First-principles data

V54S in P4/mmm (without spin polarization) was studied in r2SCAN, where its formation enthalpy equals -0.02 eV/atom.
YPd2Al in Fm-3m was studied in r2SCAN, where its formation enthalpy equals -0.86 eV/atom.
TiO(SO4) in Pna21 was studied in r2SCAN, where its formation enthalpy equals -2.22 eV/atom. Experimentally, TiO(SO4) (phase not stated) has a formation enthalpy of -1637 kJ/mol (298 K).
LiPb3 in I4/mmm was studied in r2SCAN, where its formation enthalpy equals -0.14 eV/atom.
Within r²SCAN+rVV10, Ag3AuTe2 in I4132 is found to have a formation enthalpy of -0.08 eV/atom.
SiO2 in I-42d was studied in r2SCAN, where its formation enthalpy equals -3.02 eV/atom. Experiment gives SiO2 (α-quartz, P3121) a formation enthalpy of -217.5 kcal/mol (rotating-bomb calorimetry).
Within r²SCAN+rVV10, α-RuP4 in P21/c is found to have a formation enthalpy of -0.52 eV/atom.
Ca3SnV12O32 in P1 was studied in HSE06, where its formation enthalpy equals -2.54 eV/atom.
Ca2ZrTiGe2O10 in P-1 was studied in r²SCAN+rVV10, where its formation enthalpy equals -2.97 eV/atom.
Within HSE06, CuIn2PS2 in I-4m2 is found to have a formation enthalpy of -0.52 eV/atom.
Within HSE06, Bi3TaO7 in C2221 is found to have a formation enthalpy of -1.72 eV/atom.
Within r2SCAN, Lu2FeCo2 in Immm is found to have a formation enthalpy of -0.16 eV/atom.
Within r²SCAN+U, Li4Ni3Sn5O16 in P1 is found to have a formation enthalpy of -1.80 eV/atom.
AgZnGaSe3 in Cm was studied in r2SCAN, where its formation enthalpy equals -0.62 eV/atom.
Within r2SCAN, Ti3Co2Ga3 in P-4m2 is found to have a formation enthalpy of -0.43 eV/atom.
Mg2RhAg in P4/mmm was studied in r²SCAN+rVV10, where its formation enthalpy equals -0.36 eV/atom.